When an O atom (of a hydroxyl; neighbours In at 2.12 Å (which has 5 O), In at 2.31 Å (6 O); H at 0.979 Å; 0.98 Å from the defect) at interstitial H (charge +1; as a hydroxyl; nearest metals In at 2.5 Å, Ga at 2.6 Å, In at 2.7 Å, In at 2.7 Å and In at 2.8 Å) in amorphous In-Ga-Zn oxide (In:Ga:Zn = 3:1:1) is calculated with r²SCAN with a full core hole (remark: such values missed their lab check; a learned potential made the glass), the change in oxygen K-edge X-ray absorption onset energy from that of the same atom without the defect is 2.12 eV and the centre-of-gravity shift of the O K-edge absorption spectrum with respect to the same atom in the defect-free cell is 1.11 eV.
We ran LAK on r²SCAN geometries on a Ga atom (bonded to 4 O; 3.32 Å from the defect) at interstitial H (charge +1; as a hydroxyl; nearest metals Zn at 2.3 Å, In at 2.7 Å, In at 2.7 Å, In at 2.8 Å and Zn at 3.0 Å) in amorphous InGaZnO4 (cooled at 3 K/ps) (remark: such values missed their lab check; a learned potential made the glass) and found that its C_Q(⁷¹Ga) is 21.9 MHz.
When the gas-phase dissociative ionization e⁻ + PMe3 → PMe2 + CH3⁺ + 2 e⁻ is calculated with CCSD(T)//ωB97X-D3(BJ) (remark: not checked against measurements), the thermodynamic energy threshold E_thr at 0 K is 12.92 eV.
We ran ωB97X-D3(BJ) on the gas-phase oxidative-addition pathway from IrCl3 + HCl to IrHCl4 and found that its q_Hirshfeld(Ir) in the product is 0.38 e.
When a Cr-for-Zr substitution in monoclinic ZrO2 (P2_1/c) (total spin moment of 2 μB in the 0 charge state and 3 μB in the -1 charge state) is calculated with HSE06 (remark: such barriers missed their lab check, and real ones can be far lower), the electron capture barrier E_b (classical, CCD, initial charge state q = 0) is 1.10 eV and the electron capture barrier from Marcus theory (initial charge state 0) is 1.33 eV.
We ran PBEsol on a rutile cell of 8 TiO2 formula units in which 1 Y and 1 Sb occupy Ti sites (stress-free C2/m cell, most stable ordering found, in the frame of the ideal rutile cell with a ≤ b) (remark: the same calculation in PBEsol on the r2SCAN+rVV10 structure missed its lab check) and found that its optical dielectric constant along the a axis is 5.85, its high-frequency dielectric constant along b is 5.85 and its high-frequency dielectric constant along c is 6.68.
When the etch step (*O)SiF3 + CHF3(g) → *OCHF2 + SiF4(g) (CHF3 breaking the last Si-O back bond; once the site has reacted with 2 HF) on α-cristobalite SiO2(101) surface with 4.9 single silanols/nm² (1.63 nm² slab model) is calculated with r²SCAN+rVV10, the d(O–C) of the new bond in the product is 1.35 Å.
When the dissociation step *CH3C(CH)NC(CH3)N → *CH3C(CH)N + *CH3CN on the (110) facet of NiAl terminated by both Al and Ni is calculated with RPBE//rev-vdW-DF2 (remark: not checked against measurements), the reaction energy for separately adsorbed reactants and products is 0.39 eV.
We ran rev-vdW-DF2 on the reaction Cu(hfac)* → Cu(CF3C(O)CC(CF3)O)* + H* on Cu(111) (hfac: hexafluoroacetylacetonate) and found that its C-H separation at the saddle point for the dissociating bond is 1.90 Å, its magnitude of the TS imaginary frequency with the slab atoms held fixed is 955 1/cm, its net QTAIM charge on the adsorbate in the transition state is -0.67 e and its ΔZPE‡ (forward) is -0.26 eV.
We ran DD-PBE0 on N on O's site in amorphous Ga-Zn oxide (Ga:Zn = 1:1) (at an O site originally bonded to Ga at 1.80 Å, Zn at 1.85 Å, Zn at 1.96 Å) (remark: a learned potential made the glass; not checked against measurements, and a related check on crystals missed; a single hole may be bound too weakly; one site in one model) and found that its effective two-electron correlation energy (U_eff) is 0.55 eV.
We ran HSE06-D3(BJ)//r²SCAN+rVV10 with a CCSD(T) cluster correction on the etch step (*Si)Ge(OH)3 + H2O(g) → *SiH + Ge(OH)4(g) (H2O breaking the last Ge-Si back bond; once the site has reacted with 2 H2O) on (100) surface of Si0.5Ge0.5 in the 2×1 reconstruction with one H at each end of every dimer (at the germanium atom originally bound to oxygen at 1.78, 1.79 and 1.80 Å and to silicon at 2.39 Å, with the 2.39 Å bond being cleaved, 1.22 nm² slab model) (remark: not checked against measurements; one random arrangement of the alloy) and found that its reactant adsorption energy (negative if bound) is -0.40 eV.
We ran r2SCAN on an ordered alloy with Ge on 1 of 16 Si sites in Si (Fd-3m) (electrically neutral F-43m cell of Si15Ge, tensile test along [111], fully relaxed apart from the imposed strain) and found that its volume change at 15% tensile strain is 11.7 %, its volume change at 17.5% tensile strain is 13.8 %, its volume change at 20% tensile strain is 15.9 % and its volume change at 22.5% tensile strain is 18.3 %.
When an unsupported 2-cation-layer HfO2 (100) slab cleaved from the centrosymmetric orthorhombic Pbcn phase (indexed with a = 4.9 Å, b = 5.7 Å, c = 5.2 Å, no adsorbates) is calculated with one-shot HSE06 on r²SCAN+rVV10 orbitals and geometries (remark: not checked against measurements; the film left that phase as it relaxed, and what it became depends on the search), the slab energy in excess of the bulk crystal divided by the total area of both surfaces is 1.248 J m-2 and the E − E(bulk monoclinic P21/c) is 1222.7 meV per cation.
When the band of the antisymmetric Mo-Cl stretch of Cl bonded to Mo (mixed with the skeletal bend at Mo bonded to three Cl and two N; skeletal bend at Si bonded to four N; one mode per cell) at the reacting site after the step N-MoCl4* + NH3 → N-MoCl3(NH2)* + HCl (earlier: MoCl5 binds at N-H and loses Cl as HCl; one surface proton had also moved) on β-Si3N4(0001) with 6.0 NH2/nm² and 6.0 NH/nm² (A_cell = 1.5 nm²) is calculated with r²SCAN+rVV10 (remark: not checked against measurements; the product may have lower forms; less sure, as it couples to atoms that were held), the surface-normal component of the infrared intensity per cell is 1.4 km/mol.
When an O vacancy defect in monoclinic HfZrO4 (hafnium zirconium oxide) (Pc) (polar orthorhombic phase, Hf and Zr in alternate (001) planes, charge +1, spin 1/2, on the O site with 1 Hf and 2 Zr at a mean 2.11 Å, about C1 symmetry, nucleus: Zr with 6 O at 2.01 to 2.25 Å, 3.94 Å from the atom with the most spin) is calculated with HSE06, the C_Q(⁹¹Zr) is -40.9 MHz, the EFG asymmetry parameter η is 0.43, the net spin within the atom's Voronoi cell is 0.153 electrons, the atomic s spin population ρ_s (PAW sphere) is 0.011 electrons, the p-projected spin magnetization within the atom's PAW sphere is 0.004 electrons and the d-orbital spin population in the atom's PAW sphere is 0.046 electrons.
When the cleavage of the Si–Ge bond by aqueous HF2⁻ in the SiH2(OH)-GeH3 cluster model of SiGe (extra explicit waters: 3, etchant: 1 M, mechanism: associative) is calculated with LC-ωPBE-D3(BJ)/SMD//B3LYP-D4 (remark: this method missed its lab check), the Gibbs energy change ΔG for forming the prereaction complex from the separated reactants at 25 °C is 23.1 kJ/mol, the first transition-state Gibbs energy referenced to infinitely separated reactants (silicon–fluorine bond formation and 2 hydrogen transfers, 25 °C) is 51.3 kJ/mol, the relative Gibbs energy of intermediate 1 (adduct, 25 °C, separated reactants = 0) is 33.8 kJ/mol, the Gibbs energy at 25 °C of the second transition state, where the silicon–germanium bond breaks, referenced to infinitely separated reactants is 68.6 kJ/mol, the G(INT2) − G(separated reactants) at 25 °C (bond broken, new group on the center) is 53.2 kJ/mol and the TS3 free energy referenced to the free reactants (H transfer, 25 °C) is 60.3 kJ/mol.
We ran ωB97M-V with measured sublimation enthalpies on the reaction 4 MoOCl3(g) → Mo(s) + 3 MoCl4(g) + 2 O2(g) (remark: this method missed its lab check) and found that its enthalpy change of the reaction at 298 K is 7.99 eV.
We ran rev-vdW-DF2//r²SCAN+rVV10 on the reaction HfCp2Cl2 → Hf(C5H5)2Cl* + Cl* (HfCp2Cl2 = dichlorobis(cyclopentadienyl)hafnium) on clean (0001) facet of Ru (slab cell with a surface area of 1.01 nm²) (remark: not checked against measurements; other bonds change too) and found that its ΔE_rxn (separated reactants → adsorbed products) is -2.12 eV.
When solid La(C11H17)3 (C11H17 has SMILES CCc1c(C)c(C)[c-](C)c1C) (molecular solid crystallizing in P-1, primitive cell containing 2 formula units) is calculated with PBE0-D4//rev-vdW-DF2 (remark: the same calculation in rev-vdW-DF2 missed its lab check on differences between like compounds), the magnitude of the static lattice energy (vibrations neglected) is 137.8 kJ/mol, the sublimation enthalpy at 298 K, estimated as the static lattice energy magnitude minus 2RT is 132.9 kJ/mol and the D4 contribution to ΔE_sub (static) is 166.7 kJ/mol.
We ran HSE06 on Sc/Ta co-doped tetragonal ZrO2 (P42/nmc) with 12.5% Sc and 12.5% Ta on the cation sites (stress-free, Zr24Sc4Ta4O64 SQS supercell, one configuration) (remark: not checked against measurements; the tetragonal cell is distorted, and is tetragonal only on average) and found that its shortest edge length of the pseudo-cubic unit cell is 5.060 Å, its intermediate pseudocubic lattice parameter is 5.073 Å and its maximum pseudocubic lattice parameter is 5.256 Å.
When an In atom (bonded to 6 O; 3.39 Å from the defect) at interstitial H (charge -1; as H on metal; nearest metals In at 1.9 Å, In at 2.0 Å, Ga at 2.8 Å, Ga at 3.0 Å and In at 3.3 Å) in amorphous In-Ga-Zn oxide (In:Ga:Zn = 2:2:1) is calculated with HSE06 on r²SCAN geometries (remark: such values missed their lab check, which had only other elements; a learned potential made the glass; usually not the lowest form at this charge; the sign means little, as η is near 1), the QCC C_Q for In-115 is 173 MHz.
We ran transition-state theory on r²SCAN+rVV10 on tetrakis(ethylmethylamido)hafnium adsorbed on a full inhibitor layer of butylphosphonic acid (bound by BuPO3H2 → PC4H10O3* + ½ H2; 5.4 per nm²), less one molecule per cell, on clean (110) facet of W (1.48 nm² supercell, gas pressure 10 Pa) (remark: not checked against measurements; the reference layer relaxed to a lower form; with estimated vibrations) and found that its log₁₀ of the equilibrium fractional surface coverage of the undissociated molecule at 250 °C, reactions excluded is -10.7.
We ran HSE06 on r²SCAN+rVV10 geometries on (Mg, Sn) co-doped layered hexagonal AlN with 4.17% Mg and 4.17% Sn on the cation sites, layers held flat (stress-free, Al44Mg2Sn2N48 SQS supercell, one configuration) (remark: not checked against measurements) and found that its VBM relative to wurtzite, aligned at the anions is 1.04 eV and its lowest unoccupied level relative to that of the wurtzite phase, aligned at the anions is 0.37 eV.
We ran r²SCAN+rVV10 on a surface Ni atom (bonded to 4 Si, and to C and Al of the adsorbate; 0.3 Å above the adsorbate-free surface's top heavy atom) beside intact adsorbed AlMe3 on bare NiSi(010), in the setting Pnma, whose b is the shortest axis (coverage 0.89 per nm²) (remark: the thin slab distorts; the surface is metastable, as it has a lower form; at best metastable, as a reacted form is lower) and found that its min. Ni-Si bond distance is 2.24 Å, its longest Ni–Si bond is 2.39 Å, its surface–adsorbate Ni–C bond length is 2.20 Å and its surface–adsorbate Ni–Al bond length is 2.40 Å.